When ZnS in the NaCl (B1) structure containing 41.7% magnesium on the metal sites (fully relaxed, single Zn28Mg20S48 SQS) is calculated with HSE06 on r2SCAN+rVV10 geometries (remark: this method missed its lab check), the computed bandgap energy (counting any defect levels) is 1.69 eV.
When Hf0.25Zr0.75O2 in the tetragonal P42/nmc structure with Ga replacing 6.25% of the cations, charge-balanced by vacancies on 1.56% of the O sites (fully relaxed, single Zr23Hf7Ga2O63 SQS) is calculated with DFT (PBEsol) (remark: not checked against measurements), the computed bandgap energy (counting any defect levels) is 3.99 eV.
When monoclinic P21/c ZrO2 co-doped with Sr (3.12%) and Ta (6.25%) on the cation sublattice (fully relaxed, single Zr29Ta2SrO64 SQS) is calculated with HSE06 on r2SCAN+rVV10 geometries (remark: not checked against measurements), the computed bandgap energy (counting any defect levels) is 5.14 eV.
We ran DFT (PBEsol) on cation-deficient rocksalt ZnO with 12.5% Y and 6.25% compensating vacancies on the cation sublattice (fully relaxed, single Zn39Y6O48 SQS) (remark: the same calculation in HSE06 missed its lab check) and found that its computed bandgap energy (counting any defect levels) is 1.40 eV.
We ran HSE06 hybrid DFT on HfO2:(Ca,W) in the polar Pca2₁ phase, on 6.25% and 6.25% of cation sites respectively (fully relaxed, single Hf28Ca2W2O64 SQS) (remark: not checked against measurements) and found that its computed bandgap energy (counting any defect levels) is 4.11 eV.
When the 8-formula-unit CaTiO3 perovskite supercell with 4 Na substituted for Ca and 4 Ta for Ti (single SQS, zero stress, space group P1) is calculated with HSE06 on r2SCAN+rVV10 geometries (remark: not checked against measurements), the computed bandgap energy is 4.09 eV.
We ran r2SCAN+rVV10 on parallel-stacked bilayer MoGe2N4 (AbBcBbA BcCaCcB) (stacking listed bottom to top, anions in uppercase) (remark: not checked against measurements) and found that its computed bandgap energy is 0.93 eV.
We ran HSE06 on r2SCAN+rVV10 geometries on a parallel bilayer of WSi2N4 in AbBcBbA BcCaCcB stacking (at -4% biaxial strain, sites lettered from the bottom, anions in capitals) (remark: not checked against measurements) and found that its computed bandgap energy is 3.46 eV.
When a bilayer of GaSe-type GaInS2 (S-Ga-In-S from the bottom) on SnS2 in AbC AccA stacking (site order bottom to top, uppercase = anion, coherently strained layers) is calculated with rev-vdW-DF2 with spin-orbit coupling (remark: not checked against measurements), the computed bandgap energy is 0.91 eV.
When wurtzite AlN co-doped with Ti on 2.08% of cation sites and C on 2.08% of anion sites (fully relaxed, single Al47TiCN47 SQS) is calculated with HSE06 on r2SCAN+rVV10 geometries (remark: this method missed its lab check), the computed bandgap energy (counting any defect levels) is 4.99 eV.
We ran HSE06 on r2SCAN+rVV10 geometries on t-phase ZrO2 (P42/nmc) doped with 6.25% Y (cation-site basis) and 3.12% Cl (anion-site basis) (fully relaxed, single Zr30Y2O62Cl2 SQS) (remark: not checked against measurements) and found that its computed bandgap energy (counting any defect levels) is 5.16 eV.
When wz-GaN:Li,Nb with 16.7% Li and 16.7% Nb as percentages of all cation sites (fully relaxed, one Ga32Li8Nb8N48 SQS, lowest unconstrained polarization switching pathway found for 48 f.u.) is calculated with HSE06 on r2SCAN+rVV10 geometries, the computed bandgap energy (at the transition state) is 1.40 eV.
When strontium-doped Hf0.5Zr0.5O2 in the polar Pca2_1 phase, Sr on 3.12% of cation sites with compensating V_O on 1.56% of O sites ((111) thin film, in-plane biaxial strain +1%, one Zr16Hf15SrO63 quasirandom supercell, homogeneous ferroelectric switching along the polar/spacer layer-exchange path) is calculated with HSE06 on r2SCAN+rVV10 geometries, the computed bandgap energy (at the transition state) is 5.45 eV.
We ran HSE06 on r2SCAN+rVV10 geometries on barium-doped Hf0.5Zr0.5O2 in the polar Pca2_1 phase, Ba on 3.12% of cation sites with compensating V_O on 1.56% of O sites (in-plane lattice fixed to the polar phase's (111) plane at -3% biaxial strain, most stable orientation of this phase, one Zr16Hf15BaO63 special quasirandom structure) (remark: not checked against measurements) and found that its computed bandgap energy (counting any defect levels) is 5.39 eV.
We ran HSE06 on r2SCAN+rVV10 geometries on Hf0.5Zr0.5O2:(Mg,Ta) in the polar Pca2₁ phase, on 3.12% and 6.25% of cation sites respectively (zero external stress, single Zr15Hf14Ta2MgO64 SQS cell, concerted ferroelectric switching via tetragonal geometry) and found that its computed bandgap energy (at the transition state) is 5.55 eV.
We ran HSE06 on r2SCAN+rVV10 geometries on Al,H-codoped monoclinic Hf0.5Zr0.5O2 (P21/c) with Al on 3.12% of cation sites and H on 1.56% of anion sites (fully relaxed, single Zr16Hf15AlO63H SQS) (remark: not checked against measurements) and found that its computed bandgap energy (counting any defect levels) is 5.27 eV.
We ran HSE06 on r2SCAN+rVV10 geometries on lithium-doped HfO2 in the polar Pca2_1 phase, Li on 6.25% of cation sites with compensating V_O on 4.69% of O sites (zero external stress, single Hf30Li2O61 SQS cell, concerted ferroelectric switching via tetragonal geometry) (remark: the tetragonal structure is distorted) and found that its computed bandgap energy (at the transition state) is 5.80 eV.
When wurtzite AlN with Dy on 25% of the cation sites (stress-free, one quasi-random Al36Dy12N48 cell) is calculated with HSE06 on r2SCAN+rVV10 geometries (remark: this method missed its lab check; 4f levels left out), the computed bandgap energy (counting any defect levels) is 4.10 eV.
We ran HSE06 on r2SCAN+rVV10 geometries on yttrium-doped HfO2 in the polar Pca2_1 phase, Y on 12.5% of cation sites with compensating V_O on 3.12% of O sites ((001) thin film, in-plane biaxial strain -2%, one Hf28Y4O62 quasirandom supercell, homogeneous ferroelectric switching along the polar/spacer layer-exchange path) (remark: includes an atom's hop to another site) and found that its computed bandgap energy (at the transition state) is 5.34 eV.
We ran DFT-LDA on Ruddlesden-Popper Sr5Ti4O13 with 1 Al_Ti + 1 Nb_Ti in a supercell of 2 formula units (stress-free C2 structure, lowest-energy arrangement identified) (remark: not checked against measurements) and found that its computed bandgap energy is 1.88 eV.
We ran DD-PBE0 on r2SCAN+rVV10 geometries on perovskite BaZrO3 with 1 Y_Zr and 1 Ta_Zr substitutions in 8 formula units (lowest-energy configuration found, relaxed to zero stress, space group P4/m) (remark: not checked against measurements) and found that its computed bandgap energy is 4.75 eV.
We ran r2SCAN meta-GGA on layered hexagonal (held flat) AlN with Mg on 8.33% of the cation sites and Si on 8.33% of the cation sites (clamped to the wurtzite phase's (0001) plane at -2% biaxial strain, one quasi-random Al40Mg4Si4N48 cell) (remark: the same calculation in HSE06 missed its lab check) and found that its computed bandgap energy (counting any defect levels) is 3.94 eV.
We ran HSE06 on r2SCAN+rVV10 geometries on magnesium-doped wurtzite BeO (16.7% of cation sites) (zero external stress, single Be40Mg8O48 SQS cell, concerted ferroelectric switching via layered hexagonal geometry) and found that its computed bandgap energy (at the transition state) is 6.99 eV.
When a bilayer of HfSSe (S-Hf-Se from the bottom) in AbC AcB stacking (sites lettered from the bottom, anions in capitals) is calculated with rev-vdW-DF2 with spin-orbit coupling (remark: not checked against measurements), the computed bandgap energy is 0.49 eV.
When polar orthorhombic (Pca21) Hf0.5Zr0.5O2 with Ce on 12.5% of the cation sites ((111)-oriented film at -2% epitaxial strain, biaxial, one Hf14Zr14Ce4O64 special quasirandom structure, uniform switching through the t-phase) is calculated with HSE06 on r2SCAN+rVV10 geometries, the computed bandgap energy (at the transition state) is 4.11 eV.
We ran HSE06 hybrid DFT on tetragonal P42/nmc HfO2 with C occupying 3.12% of anion sites and compensating V_O on 3.12% of O sites (fully relaxed Hf32C2O60 supercell) (remark: not checked against measurements; the tetragonal cell is distorted, and is tetragonal only on average) and found that its computed bandgap energy (counting any defect levels) is 3.66 eV.
We ran DFT (PBEsol) on monoclinic P21/c HfO2 co-doped with Sr (3.12%) and Mo (3.12%) on the cation sublattice (fully relaxed, single Hf30SrMoO64 SQS) (remark: not checked against measurements) and found that its computed bandgap energy (counting any defect levels) is 1.65 eV.
When HfO2:(Si,Ce) in the polar Pca2₁ phase, on 3.12% and 3.12% of cation sites respectively (fully relaxed, one Hf30SiCeO64 SQS, uniform shift-across (SA) switching path through Pbcm, O passing through the cation planes) is calculated with HSE06 on r2SCAN+rVV10 geometries, the computed bandgap energy (at the transition state) is 3.79 eV.
When ZrO2:(La,Ta) in the polar Pca2₁ phase, on 6.25% and 6.25% of cation sites respectively (in-plane lattice fixed to the polar phase's (001) plane at -2% biaxial strain, most stable orientation of this phase, one Zr28La2Ta2O64 special quasirandom structure) is calculated with DFT-LDA (remark: not checked against measurements), the computed bandgap energy (counting any defect levels) is 3.56 eV.
We ran HSE06 on r2SCAN+rVV10 geometries on a parallel-oriented AlSe-on-SnS2 heterobilayer (GaSe-type AlSe), AbC-BccB (site order bottom to top, uppercase = anion, coherently strained layers) (remark: not checked against measurements) and found that its computed bandgap energy is 1.38 eV.
We ran HSE06 on r2SCAN+rVV10 geometries on the 8-formula-unit CaTiO3 perovskite supercell with 4 Sr substituted for Ca and 4 Zr for Ti (single SQS, zero stress, space group P1) (remark: not checked against measurements) and found that its computed bandgap energy is 4.27 eV.
We ran r2SCAN+rVV10 on layered hexagonal (held flat) AlN with Ca on 8.33% of the cation sites and Zr on 8.33% of the cation sites (clamped to the wurtzite phase's (0001) plane at +3% biaxial strain, one quasi-random Al40Ca4Zr4N48 cell) (remark: the same calculation in HSE06 missed its lab check) and found that its computed bandgap energy (counting any defect levels) is 1.93 eV.